Compound; System; Functional; Remark; Removal energy (at the easiest site found, with any ligands taken from the surface) [eV]
O adsorbed on clean Ge(100)-p(2×2) with tilted dimers, 18.8 atoms/nm²; removal of one surface atom as GeO(g), surface unit cell of 1.28 nm²; rev-vdW-DF2//r²SCAN+rVV10; "not checked against measurements; a rebuilt layer, which a real surface needn't reach; an upper bound"; 3.12